Computed values

Ba2Sc2P2O (I4/mmm) was studied in SevenNet-l3i5 (machine-learned potential), where its lowest optical-branch frequency at the BZ center (negative for an imaginary mode) equals 51.59 cm^-1.